DFT results

formula; symmetry; functional; ratio of absorption cross-section to particle volume for a small sphere suspended in water at wavelengths of 400 to 700 nm [μm²/μm³]; ratio of absorption cross-section to particle volume for a small sphere suspended in water at wavelengths of 700 to 1350 nm [μm²/μm³]
Ba2Nd2Co4O11; P2/m; r2SCAN+U; 13; 7.0
RaAgO2; P4/mmm; r2SCAN meta-GGA; 23; 18
La2Pt3Al4Si2; Cmmm; r2SCAN meta-GGA; 22; 6.6
Au4SiBi; Cmcm; r2SCAN meta-GGA; 15; 3.8